Within r²SCAN, HfMo₆S₈ (#1) is found to have a calculated Kane energy at the minimum direct band gap of 0.10 eV.
Within r2SCAN+rVV10, Mg₂TeSe (#156) is found to have a calculated Kane energy at the minimum direct band gap of 1.27 eV.
La₃TiO₆ (#36) was studied in r2SCAN+U, where its calculated Kane energy at the minimum direct band gap equals 0.01 eV, its calculated energy of the absorption threshold above the fundamental gap equals 0.14 eV, its refractive-index anisotropy at 589 nm equals 0.096 and its n at 589 nm equals 2.10.
Within r²SCAN, Ba₄Zr₂SnTeO₁₂ (#146) is found to have a calculated Kane energy at the minimum direct band gap of 1.58 eV.
TiNbO4 (I41md) (gap: HSE06, wavelength: 589, thickness: 500) was studied in r2SCAN+U, where its calculated Kane energy at the minimum direct band gap equals 0.01 eV.
ZnSnO₂ (#61) was studied in r²SCAN, where its calculated Kane energy at the minimum direct band gap equals 2.69 eV.
Rb₂Te₂ (#189) was studied in r2SCAN+rVV10, where its calculated Kane energy at the minimum direct band gap equals 0.05 eV.
Within r²SCAN, Ge7Se8 (Amm2) is found to have a calculated Kane energy at the minimum direct band gap of 1.14 eV.
Dy2Se3 (Pnma) was studied in r²SCAN (remark: 4f levels left out), where its calculated Kane energy at the minimum direct band gap equals 0.00 eV.
Within r²SCAN, Tl₁₂GeO₄(TeO₃)₄ (#217) is found to have a calculated Kane energy at the minimum direct band gap of 0.46 eV.
GaN₅ (#8) was studied in r²SCAN, where its calculated Kane energy at the minimum direct band gap equals 1.94 eV.
Within r²SCAN, KLi₁₁B₂P₂(PO₄)₄ (#44) is found to have a calculated Kane energy at the minimum direct band gap of 0.01 eV.
Ba₇SrCaSi₁₂O₁₅(CN₂)₆N₈ (#1) (gap: own, wavelength: 546, thickness: 500) was studied in r²SCAN, where its calculated Kane energy at the minimum direct band gap equals 0.01 eV.
Within r2SCAN+U, WMo₂O₆ (#150) is found to have a calculated Kane energy at the minimum direct band gap of 0.00 eV, a calculated energy of the absorption threshold above the fundamental gap of 0.13 eV, a refractive-index anisotropy at 589 nm of 0.411 and a n at 589 nm of 3.25.
Within r2SCAN+rVV10, Rb₂Te₅ (#19) is found to have a calculated Kane energy at the minimum direct band gap of 0.00 eV and a calculated energy of the absorption threshold above the fundamental gap of 0.14 eV.
Within r2SCAN+U, LaMoO4 (C2/c) is found to have a calculated Kane energy at the minimum direct band gap of 0.00 eV, a calculated energy of the absorption threshold above the fundamental gap of 0.74 eV, a refractive-index anisotropy at 589 nm of 0.201 and a n at 589 nm of 2.38.
SrTa₂Si₄O₁₄ (#8) (gap: HSE06, wavelength: 589, thickness: 500) was studied in r²SCAN, where its calculated Kane energy at the minimum direct band gap equals 0.00 eV.
Si₃F₁₀ (#6) (gap: HSE06, wavelength: 589, thickness: 500) was studied in r²SCAN, where its calculated Kane energy at the minimum direct band gap equals 2.69 eV.
Within r²SCAN, Li₂ZnIn₄Se₄S₂ (#164) is found to have a calculated Kane energy at the minimum direct band gap of 2.62 eV.
Within r2SCAN+U, Y₂Cu₂O₅ (#62) is found to have a calculated Kane energy at the minimum direct band gap of 0.00 eV, a calculated energy of the absorption threshold above the fundamental gap of 0.12 eV, a refractive-index anisotropy at 589 nm of 0.130 and a n at 589 nm of 2.36.
Within r2SCAN+U, NaCr₂RhO₈ (#12) is found to have a calculated Kane energy at the minimum direct band gap of 0.41 eV, a calculated energy of the absorption threshold above the fundamental gap of 0.27 eV, a refractive-index anisotropy at 589 nm of 0.856 and a n at 589 nm of 2.62.
Y₂ZnS₄ (#227) was studied in r2SCAN+rVV10, where its calculated Kane energy at the minimum direct band gap equals 0.49 eV.
Within r²SCAN, Ra₂LuTaO₆ (#225) (gap: own, wavelength: 266, thickness: 500) is found to have a calculated Kane energy at the minimum direct band gap of 0.77 eV.
Ca₂Hf₅O₁₂ (#1) was studied in r²SCAN, where its calculated Kane energy at the minimum direct band gap equals 0.04 eV.
Y₂Zr₃Pt₆Sb₆ (#8) was studied in r²SCAN, where its calculated Kane energy at the minimum direct band gap equals 1.61 eV.